Task: estimate the transition-state theory on r²SCAN+rVV10 result for the reaction O-H* + MoO2Cl2 → O-MoO2Cl* + HCl at a full inhibitor layer of (dimethylamino)trimethylsilane (bound by SiMe3(NMe2) + H* → SiC3H9* + C2H7N; 2.5 per nm²), less one molecule per cell, on amorphous HfO2 film surface with an areal OH density of 6.7/nm² (1.19 nm² cell, gas at 10 Pa) (remark: not checked against measurements; one patch of a glass that a learned potential made; with estimated vibrations).
Answer: Arrhenius activation energy Ea with the adsorbed state as initial state, T = 400 °C 0.76 eV, log10 of the attempt frequency for reaction from the adsorbed state in s⁻¹ at 400 °C 13.2, log10 of the forward rate constant from the adsorbed state (s⁻¹) at 400 °C 7.5, log10(k_−1/s⁻¹) for the reverse step at 400 °C 10.1, Arrhenius activation energy for product desorption into the gas phase at 400 °C 0.34 eV and log10 of the pre-exponential factor for product desorption in s⁻¹ at 400 °C 15.7

Task: estimate the RPBE//r²SCAN+rVV10 result for the etch step (*Si)SiCl3 → *SiCl + SiCl2(g) (SiCl2 leaving; once the site has reacted with 2 HCl) on Si(100)-(2×1), with one Cl on each dimer atom (1.18 nm² cell) (remark: not checked against measurements; includes the strain of a crowded layer).
Answer: E_rxn to the adsorbed product state 0.09 eV